Calculated properties

crystal  space group  system  method  remark  result
(101)-oriented α-cristobalite SiO₂ with 4.9 single surface silanol groups per square nanometer  -  etch step (*O)2SiF2 + HBr(g) → (*O)SiBrF2 + *OH (HBr breaking the Si-O back bond; once the site has reacted with 1 HF), supercell cross-section 1.63 nm²  transition-state theory on HSE06-D3(BJ)//r2SCAN+rVV10 with a ωB97M-V cluster correction  r2SCAN+rVV10 missed its lab check on barriers  log10 of the rate of passage through the TS in s⁻¹ per free site from the gas-phase reactant at 1 Torr and 25 °C -19.2; log10 of the rate of passage through the TS in s⁻¹ per free site from the gas-phase reactant at 1 Torr and 250 °C -10.2; log10 of the rate of passage through the TS in s⁻¹ per free site from the gas-phase reactant at 1 Torr and 600 °C -5.3; log10 k (k in s⁻¹, reaction from the adsorbed state, 25 °C) -15.8; log10 k (k in s⁻¹, reaction from the adsorbed state, 250 °C) -3.9; log10 k (k in s⁻¹, reaction from the adsorbed state, 600 °C) 2.4
gaseous GeCl2(NMe2)2  -  -  PBE0-D3(BJ)  -  permanent electric dipole moment 2.53 D; HOMO level -6.81 eV; computed HOMO-LUMO energy gap 6.16 eV; zero-point correction 441.3 kJ mol⁻¹; standard molar entropy S°_m(298 K) 479 J/(mol K); harmonic wavenumber of the most intense infrared absorption 2992 cm^-1
H-covered GaN(0001)  -  reaction H(g) + H* → H2(g) (abstraction by a radical) at a surface Ga atom, H on three top atoms in four, 1.05 nm² cell  HSE06-D3(BJ)//r2SCAN+rVV10  r2SCAN+rVV10 missed its lab check on barriers; no saddle was found  overall activation energy, largest rise from any state to a later one, with desorption included 0.25 eV
reaction Cr(PF₃)₃(g) + e⁻ → Cr(PF₃)₂(g) + PF₃⁻(g)  -  -  r2SCAN-D4//ωB97X-D3(BJ)  not checked against measurements; a ground state's spin is unsure  0 K thermochemical threshold energy 1.49 eV
Br atom transfer from adsorbed SiBrCH₃ to the Si-terminated NbSi₂(101̄2) surface, leaving SiCH₃*  -  -  harmonic transition-state theory on r2SCAN+rVV10//rev-vdW-DF2  the same calculation in rev-vdW-DF2 missed its lab check on barriers; the saddle has no imaginary mode on a rigid slab; the surface itself rearranges  log10(k_f/s⁻¹) at 200 °C 12.6; log10(k_f/s⁻¹) at 300 °C 12.5; log10(k_f/s⁻¹) at 400 °C 12.5; log10 of the reverse reaction rate per site in s⁻¹ at unit coverages and 300 °C 4.0
gaseous Al(dmae)  -  name: (2-dimethylaminoethoxo)aluminium  ωB97M-V//ωB97X-D3(BJ)  -  ground state multiplicity M 1
amorphous-phase HfO₂, θ(F) = 6.7 nm⁻²  -  reaction Hf* + 4 F* + 3 Si(CH3)3(OCH3)(g) → Hf vacancy + HfF(OCH3)3(g) + 3 SiF(CH3)3(g) at a top Hf atom (originally bonded to 5 F and 1 O), 1.19 nm^2 surface supercell  ωB97M-V//r2SCAN+rVV10  r2SCAN+rVV10 missed its lab check on which materials etch; one patch of a glass that a learned potential made; the surface is metastable, as it has a lower form  energy of the overall reaction per atom removed 4.18 eV
O-deficient, Sc-doped monoclinic HfO₂ (P21/c), 6.25% of cation sites holding Sc and 1.56% of O sites empty for charge neutrality  -  epitaxial constraint: polar phase (111), biaxial strain -2%, orientation of lowest energy for this phase, 1 SQS, Hf₃₀Sc₂O₆₃  r2SCAN  not checked against measurements; the monoclinic phase is strongly distorted  mean static dielectric constant at fixed strain 20.5; ε_r,⊥ (static, clamped), long axis ~55° and twofold axis ~55° to the film's normal, normal within its acute angle 20.6; orientationally averaged ε_∞ 4.52; smallest principal value of ε_r^S (static) 14.9; middle principal static relative permittivity at fixed strain 20.1; largest principal low-frequency dielectric constant, clamped (fixed strain) 26.5
a-Al₂O₃ with an OH site density of 7.2 sites/nm²  -  reaction [C4H9O3P]H* + MoF6 → [C4H9O3P]MoF5* + HF at a full inhibitor layer of butylphosphonic acid (bound by BuPO3H2 + OH* → PC4H10O3* + H2O; 5.4 per nm²), 1.11 nm² supercell, gas pressure 10 Pa  transition-state theory on rev-vdW-DF2//r2SCAN+rVV10  not checked against measurements; one patch of a glass that a learned potential made; the reference layer relaxed to a lower form; the slab has a lower form; with estimated vibrations  E_a(from adsorbed state, 400 °C) in the Arrhenius rate law 1.55 eV; common logarithm of the forward reaction rate coefficient (per second, from the adsorbed state) at 400 °C -0.5; log10 of the back-reaction rate constant in s⁻¹ at 400 °C 8.7; log10 of the reaction probability at 400 °C -14.7
the gas-phase reaction Si(NH2)2(NMe2)2 → Si(NH2)(NMe2)2 + NH2  -  -  PBE0-D3(BJ)  -  Si-N bond distance to the departing ligand in the reactant complex 1.723 Å; Wiberg-Mayer bond order to the leaving group (total) 0.84; reciprocal of the compliance constant of the bond that breaks 377 N/m; Bader charge of the leaving ligand in the reactant -0.78 e; vertical electronic dissociation energy (unrelaxed fragments) 474 kJ mol⁻¹
gas-phase reaction GeH3(OiPr) → GeH3(OH) + propene  -  -  ωB97M-V//PBE0-D3(BJ)  not checked against measurements  reaction enthalpy at 298 K 61.5 kJ mol⁻¹; Gibbs free energy change of the reaction at 298 K and 1 bar 11 kJ mol⁻¹; Gibbs free energy change of the reaction at 500 K and 1 bar -25 kJ mol⁻¹; Gibbs free energy change of the reaction at 700 K and 1 bar -60 kJ mol⁻¹
Pca2₁ Hf₀.₅Zr₀.₅O₂  -  epitaxial constraint: polar phase (001), biaxial strain +2%, orientation of lowest energy for this phase, 1 SQS, Hf₁₆Zr₁₆O₆₄  r2SCAN+rVV10  -  mean Bader charge on Hf atoms 2.73 e; mean Bader charge on Zr atoms 2.69 e; mean Bader charge on O atoms -1.36 e
gaseous AlMe2(AsH3)⁻  -  singlet, anion of: (arsine)dimethylaluminium  B2GP-PLYP-D3(BJ)//ωB97X-D3(BJ)  -  relative electronic energy of the triplet (singlet = 0) 0.38 eV
gas-phase reaction Al(CH3CH(CH3)O)(CH3)2 + Si(CH3)(OSiH3)3 → Al(CH3)3 + Si(OSiH3)3(OCH(CH3)2)  -  second reactant: a molecular model of a methyl; surface modeled: a low-k organosilicate  r2SCAN-D4//ωB97X-D3(BJ)  not checked against measurements  enthalpy of reaction at 298 K 33.3 kJ mol⁻¹
gaseous Ni(MeCp)F  -  name: fluoro(methylcyclopentadienyl)nickel  ωB97X-D3(BJ)  -  Hirshfeld charge of the nickel atom 0.33 e; q_Hirshfeld(MeCp) 0.03 e; Hirshfeld charge of the fluorine atom -0.35 e; Hirshfeld spin population ρ_spin(Ni) 1.51; net spin on the CH₃C₅H₄ ligand in the Hirshfeld scheme 0.36; Hirshfeld spin population ρ_spin(F) 0.13
Si₂H₆* → SiH₃SiH₂* + H* on Ru(0001) precovered with 11.8 Si/nm²  -  cell cross-section 1.02 nm^2  optB88-vdW//rev-vdW-DF2  not checked against measurements; the surface itself rearranges; the layer rearranges into a lower form than its reference; the layer has a lower arrangement that the search missed  surface reaction energy ΔE, each adsorbate in its own cell -1.45 eV
an isolated pair of neutral Ca and Rh atoms  -  lowest electronic state found, relative to the separate atoms  scalar-relativistic Hartree-Fock  not checked against measurements  V(r = 2 Å) 2.180 eV
amorphous 4:2:3 indium-gallium-zinc oxide  -  O atom (bonded to 1 In and 2 Ga; to 2 In and 2 Ga without the defect; 3.33 Å from the defect) at an O vacancy (charge +2; the missing O was bonded to 2 In and 1 Ga; nearest metals In at 2.3 Å, In at 2.3 Å, Ga at 2.4 Å, Zn at 2.6 Å and Zn at 3.4 Å)  LAK on r2SCAN geometries  such values missed their lab check; a learned potential made the glass  oxygen-17 quadrupolar coupling C_Q 5.77 MHz
a-InGaZnO₄ at a low density of 5.53 g/cm³  -  O atom (bonded to 2 In, 1 Ga and 1 Zn; 3.95 Å from the defect) at an O vacancy (charge 0; the missing O was bonded to 1 In, 1 Ga and 1 Zn; nearest metals Ga at 1.6 Å, In at 1.8 Å, Zn at 1.9 Å, Zn at 3.1 Å and Zn at 3.1 Å)  r2SCAN  not checked against measurements; a learned potential made the glass; includes a lasting rearrangement of the glass; with the core hole its sign may differ  initial-state ΔBE(O 1s) vs. the O mean in the defect-free film 0.19 eV; initial-state contribution to the O 1s binding energy shift, referenced to the same atom with no defect present -0.23 eV
the reaction SiCl2I* → SiCl2* + I* on Si-terminated PtSi(011) (axes b < a < c)  -  -  harmonic transition-state theory on optB88-vdW//rev-vdW-DF2  the same calculation in rev-vdW-DF2 missed its lab check on barriers  log10(k_f/s⁻¹) at 200 °C 10.8; log10(k_f/s⁻¹) at 300 °C 11.1; log10(k_f/s⁻¹) at 400 °C 11.3; log10 of the reverse reaction rate per site in s⁻¹ at unit coverages and 300 °C 7.5
the gas-phase reaction P(CF3)Cl2 → PCl2 + CF3  -  -  a collision-limit estimate on ωB97M-V//PBE0-D3(BJ)  not checked against measurements  log10 k_∞ (s⁻¹), upper bound, 200 °C -10.9; log10 k_∞ (s⁻¹), upper bound, 300 °C -5.7; log10 k_∞ (s⁻¹), upper bound, 400 °C -2.0
MFM capacitor at V = 0 (film: Pca21 Hf₀.₅Zr₀.₅O₂ (001), both electrodes: W (110))  -  8 cation planes thick, ordered alloy, bcc W strained to fit the film, abrupt single-domain model, polarization counted from cubic fluorite, with 1/6 O removed for each outermost cation at its top interface, polarized away from the top interface  HSE06 band edges on the r2SCAN+rVV10 line-up  this method missed its lab check  φ_Bn at the interface where P points from the electrode into the film 2.00 eV; electron barrier height for polarization directed toward the interface 2.33 eV; hole Schottky barrier height with polarization pointing away from the interface 3.78 eV; hole injection barrier at the electrode to which the polarization points 3.45 eV
F on O's site in a stack of orthorhombic Hf0.5Zr0.5O2 between W(001) electrodes with 6.0 more O per nm²  -  o-Hf₀.₅Zr₀.₅O₂, interface 2, distance to outer electrode plane 8.9 Å, first shell 2 Hf + 1 Zr, 7.5×10¹³/cm²  HSE06  one site in one model  charge state at the electrode Fermi level 1 e; number of electrons donated to the metal gate by the defect, Bader partitioning 0.39; d(F–Hf), shortest bond of the F atom 2.15 Å; Bader partial charge of F -0.83 e
Cu/Cu(100), single adatom  -  -  PBEsol  the same calculation in r2SCAN+rVV10 missed its lab check on barriers  adatom migration barrier for hopping in the most favourable direction 0.630 eV; energy barrier for the exchange mechanism with a surface atom 0.918 eV
diamond cubic silicon  -  Sr on a lattice site (Sr_Si)  DD-RSH-CAM  not converged with the cell's size  zero-phonon transition energy for electron capture by the q = +1 defect 0.62 eV; Franck-Condon shift d_FC for capture of an electron by a center of charge +1 0.06 eV; luminescence band maximum for radiative capture of an electron by the defect with charge +1 0.57 eV; emission bandwidth at 300 K for electron capture by a center of charge +1 0.13 eV
rutile-type TiO₂(110) fluorinated to 5.2 terminal F and 5.2 bridging F per square nanometer  -  etch step *TiF2 + HCl(g) → *TiF2-Cl + H (on 1 O) (HCl splitting its H-Cl bond), site with four Ti–O bonds (1.86, 1.90, 1.90, 2.02 Å) and two Ti–F bonds (1.97, 1.97 Å) on one Ti in the starting structure, 1.15 nm² per cell  ωB97M-V//r2SCAN+rVV10  not checked against measurements; a lower path may exist; a surface atom is also pulled from its site; sensitive to the slab's thickness; the surface is metastable, as it has a lower form  barrier height measured from the adsorbed state 1.63 eV; E_TS relative to the separated reactants 1.42 eV; energy barrier for the back reaction 0.57 eV; overall barrier (largest rise from any state to a later one) 1.63 eV
clean W(110)  -  methoxo(methyl)bis(methylcyclopentadienyl)hafnium adsorbed on a full inhibitor layer of acetic acid (bound by AcOH → C2H3O2* + ½ H2; 7.4 per nm²), simulation cell cross-section 1.48 nm²  optB88-vdW//r2SCAN+rVV10  not checked against measurements; its electronic state is in doubt  molecular adsorption energy (negative if bound) -0.81 eV
the reaction CH2N(CH2)NH2* → CH2NCH2* + NH2* on Ir(111)  -  -  harmonic transition-state theory on r2SCAN+rVV10//rev-vdW-DF2  the same calculation in rev-vdW-DF2 missed its lab check on barriers  log10(k_f/s⁻¹) at 200 °C 2.4; log10(k_f/s⁻¹) at 300 °C 4.6; log10(k_f/s⁻¹) at 400 °C 6.2; log10 of the reverse reaction rate per site in s⁻¹ at unit coverages and 300 °C -2.8
tungsten disilicide (WSi₂)  I4/mmm  free-standing [001] nanowire (d = 0.63 nm), W₆Si₁₂ per period, 18 atoms in total  PBEsol on rescaled r2SCAN geometries  this method missed its lab check on elements' work functions  WF 4.62 eV
tantalum arsenide (TaAs)  I4₁md  free-standing [100] nanowire (d = 1.64 nm), longitudinal transport at 300 K, one 42-atom Ta₂₁As₂₁ unit per period  PBEsol on rescaled r2SCAN geometries  not checked against measurements; partly reconstructed from the ideal cut; functionals differ widely on its moments; its moments gain little, and may vanish with more k-points; the k-mesh may miscount a channel  G_ball 4.79 G₀; G_ballistic/A 0.177 ×10¹⁵ S/m²; ballistic G/A as a fraction of the bulk value 4.38; conductivity relative to bulk at the same constant relaxation time 1.31
chlorine-assisted activation HI* + Cl* → HCl* + I* on Mo(110) precovered with 8.9 Cl per nm²  -  cell cross-section 1.12 nm^2  RPBE//rev-vdW-DF2  -  ΔE‡ from the separately adsorbed reactants 0.92 eV
MoSi2  I4/mmm  C11b structure, in shear on (013) along [100], other stresses relaxed  RPBE  -  shear stress based on instantaneous area at a shear strain γ of 19.7% 26.5 GPa; shear stress based on instantaneous area at a shear strain γ of 21% 26.2 GPa; shear stress based on instantaneous area at a shear strain γ of 21.9% 25.8 GPa; shear stress based on instantaneous area at a shear strain γ of 22.8% 24.8 GPa; shear stress based on instantaneous area at a shear strain γ of 24.5% 21.3 GPa